TiW2O8 (#164), keeping the HfW2O8 lattice / rVV10 (remark: doubtful: it relaxed to a cell whose proportions differ from the given one's by over 8%) / calculated energy gap 2.28 eV